Calculated properties

r2SCAN+U run on Ni1 O2 Rh1 [No. 166] finished: main component V_zz of the EFG tensor at O = 2.81 ×10²¹ V/m², η_Q(O) = 0.00, abs(C_Q) for O = 1.74 MHz, highest NQR transition frequency for O = 0.521 MHz
DFT-r2SCAN run on Zr2FeAg [P4/mmm] finished: main component V_zz of the EFG tensor at Zr = 0.31 ×10²¹ V/m², η_Q(Zr) = 0.00, abs(C_Q) for Zr = 1.31 MHz, highest NQR transition frequency for Zr = 0.394 MHz, main component V_zz of the EFG tensor at Fe = 1.14 ×10²¹ V/m², η_Q(Fe) = 0.00
DFT-r2SCAN run on Ga1 Pd14 Sc1 [No. 123] finished: main component V_zz of the EFG tensor at Sc = -0.59 ×10²¹ V/m², η_Q(Sc) = 0.00, abs(C_Q) for Sc = 3.14 MHz, highest NQR transition frequency for Sc = 0.673 MHz, main component V_zz of the EFG tensor at Ga = -0.97 ×10²¹ V/m², η_Q(Ga) = 0.00
DFT-r2SCAN run on Mg1 O4 Se1 [No. 62] finished: main component V_zz of the EFG tensor at Mg = 2.13 ×10²¹ V/m², η_Q(Mg) = 0.93, abs(C_Q) for Mg = 10.2 MHz, highest NQR transition frequency for Mg = 2.74 MHz, main component V_zz of the EFG tensor at Se = 1.91 ×10²¹ V/m², η_Q(Se) = 0.18
r2SCAN+U run on RbBiCu2F8 [I422] finished: main component V_zz of the EFG tensor at F = 10.3 ×10²¹ V/m², η_Q(F) = 0.34
r2SCAN+U+rVV10 run on Cu1 H12 I4 N4 [No. 12] finished: main component V_zz of the EFG tensor at Cu = -9.01 ×10²¹ V/m², η_Q(Cu) = 0.06, abs(C_Q) for Cu = 47.9 MHz, highest NQR transition frequency for Cu = 24.0 MHz, main component V_zz of the EFG tensor at N = -4.70 ×10²¹ V/m², η_Q(N) = 0.04
DFT-r2SCAN run on H2 I2 O3 Pb3 [No. 12] finished: main component V_zz of the EFG tensor at H = 4.48 ×10²¹ V/m², η_Q(H) = 0.02, abs(C_Q) for H = 0.310 MHz, highest NQR transition frequency for H = 0.234 MHz
DFT-r2SCAN run on Ag1 Cs3 Pb4 [No. 59] finished: main component V_zz of the EFG tensor at Ag = -15.8 ×10²¹ V/m², η_Q(Ag) = 0.08
r2SCAN+rVV10 run on As1 Ba6 P2 S1 [No. 14] finished: main component V_zz of the EFG tensor at S = 2.10 ×10²¹ V/m², η_Q(S) = 0.57, abs(C_Q) for S = 3.52 MHz, highest NQR transition frequency for S = 1.85 MHz
r2SCAN+rVV10 run on I8 In5 Y1 [No. 5] finished: main component V_zz of the EFG tensor at Y = 4.25 ×10²¹ V/m², η_Q(Y) = 0.68
DFT-r2SCAN run on B1 Ir6 Mg2 [No. 225] finished: main component V_zz of the EFG tensor at Mg = 0.00 ×10²¹ V/m², main component V_zz of the EFG tensor at B = 0.00 ×10²¹ V/m²
DFT-r2SCAN run on Ag3 Al2 Sr1 [No. 63] finished: main component V_zz of the EFG tensor at Sr = -2.92 ×10²¹ V/m², η_Q(Sr) = 0.77, abs(C_Q) for Sr = 21.6 MHz, highest NQR transition frequency for Sr = 3.42 MHz, main component V_zz of the EFG tensor at Al = -0.87 ×10²¹ V/m², η_Q(Al) = 0.40
r2SCAN+rVV10 run on Ba6 Bi1 Br3 P2 [No. 12] finished: main component V_zz of the EFG tensor at Bi = 12.9 ×10²¹ V/m², η_Q(Bi) = 0.35, abs(C_Q) for Bi = 132 MHz, highest NQR transition frequency for Bi = 21.7 MHz, main component V_zz of the EFG tensor at P = 1.26 ×10²¹ V/m², η_Q(P) = 0.36
DFT-r2SCAN run on Ni15Zn4Sn [P4/mmm] finished: main component V_zz of the EFG tensor at Sn = 1.17 ×10²¹ V/m², η_Q(Sn) = 0.00
DFT-r2SCAN run on In3 Zn1 Zr2 [No. 65] finished: main component V_zz of the EFG tensor at Zr = 3.61 ×10²¹ V/m², η_Q(Zr) = 0.74, abs(C_Q) for Zr = 15.4 MHz, highest NQR transition frequency for Zr = 4.25 MHz, main component V_zz of the EFG tensor at Zn = 4.49 ×10²¹ V/m², η_Q(Zn) = 0.27
DFT-r2SCAN run on Sr2ScPt4Zn3 [P-4m2] finished: main component V_zz of the EFG tensor at Sr = 0.75 ×10²¹ V/m², η_Q(Sr) = 0.89, abs(C_Q) for Sr = 5.55 MHz, highest NQR transition frequency for Sr = 0.864 MHz, main component V_zz of the EFG tensor at Sc = 1.86 ×10²¹ V/m², η_Q(Sc) = 0.00
DFT-r2SCAN run on Cu2 Mg1 Rh1 [No. 123] finished: main component V_zz of the EFG tensor at Mg = 1.33 ×10²¹ V/m², η_Q(Mg) = 0.00, abs(C_Q) for Mg = 6.42 MHz, highest NQR transition frequency for Mg = 1.93 MHz, main component V_zz of the EFG tensor at Rh = -3.78 ×10²¹ V/m², η_Q(Rh) = 0.00
r2SCAN+rVV10 run on La2BiN [P4/nmm] finished: main component V_zz of the EFG tensor at Bi = 0.87 ×10²¹ V/m², η_Q(Bi) = 0.00, abs(C_Q) for Bi = 8.88 MHz, highest NQR transition frequency for Bi = 1.48 MHz, main component V_zz of the EFG tensor at N = -1.38 ×10²¹ V/m², η_Q(N) = 0.00
DFT-r2SCAN run on In2 Mg1 Pd9 [No. 123] finished: main component V_zz of the EFG tensor at Mg = 0.06 ×10²¹ V/m², η_Q(Mg) = 0.00, abs(C_Q) for Mg = 0.284 MHz, highest NQR transition frequency for Mg = 0.085 MHz, main component V_zz of the EFG tensor at In = -0.26 ×10²¹ V/m², η_Q(In) = 0.00
DFT-r2SCAN run on Ge2 O5 Sr1 [No. 15] finished: main component V_zz of the EFG tensor at Sr = 11.4 ×10²¹ V/m², η_Q(Sr) = 0.05, abs(C_Q) for Sr = 83.7 MHz, highest NQR transition frequency for Sr = 14.0 MHz
r2SCAN+U+rVV10 run on I8 Li5 Mn1 [No. 65] finished: main component V_zz of the EFG tensor at Mn = -0.85 ×10²¹ V/m², η_Q(Mn) = 0.11, abs(C_Q) for Mn = 6.75 MHz, highest NQR transition frequency for Mn = 2.02 MHz
DFT-r2SCAN run on Ge6 Mn6 Zn1 [No. 191] finished: main component V_zz of the EFG tensor at Mn = -6.11 ×10²¹ V/m², η_Q(Mn) = 0.33, abs(C_Q) for Mn = 48.7 MHz, highest NQR transition frequency for Mn = 14.3 MHz, main component V_zz of the EFG tensor at Zn = -4.45 ×10²¹ V/m², η_Q(Zn) = 0.00
r2SCAN+rVV10 run on K2 Pd1 Se4 V1 [No. 70] finished: main component V_zz of the EFG tensor at K = 1.25 ×10²¹ V/m², η_Q(K) = 0.73, abs(C_Q) for K = 1.82 MHz, highest NQR transition frequency for K = 0.988 MHz, main component V_zz of the EFG tensor at V = -2.52 ×10²¹ V/m², η_Q(V) = 0.35
DFT-r2SCAN run on Ga2 Sn5 Y4 [No. 10] finished: main component V_zz of the EFG tensor at Ga = -4.45 ×10²¹ V/m², η_Q(Ga) = 0.78, abs(C_Q) for Ga = 18.4 MHz, highest NQR transition frequency for Ga = 10.1 MHz